First-principles data

crystal	space group	functional	result
ScLaCaO4	C2/m	DFT-PBE	volume 14.4 Å³/atom
Ga2Fe2SiN5	C2	DFT-r2SCAN	heat of formation -0.54 eV atom⁻¹
Tl3Cs2I6Br	P4mm	DFT-HSE06	calculated smallest valence-to-conduction band separation at the same k-point 1.14 eV
Li2RbBr3	Cmc2_1	r2SCAN+rVV10	total magnetic moment per atom 0.00 μB per atom
Fe4Th3Ge4	I4/mmm	DFT-r2SCAN	heat of formation -0.41 eV atom⁻¹
BaSbCl	Pnma	DFT-PBE	mass density 4.99 g/cc; decomposition energy ΔE_d (compound minus competing phases) 3 meV per atom; cohesive energy 3.69 eV atom⁻¹; DOS at the Fermi level 0.01 per eV per atom
Mg5TeSe3S	P1	an optimally tuned hybrid with spin-orbit coupling	calculated energy gap 4.42 eV
Sr2OI3	I4/m	r2SCAN+rVV10	heat of formation -1.91 eV atom⁻¹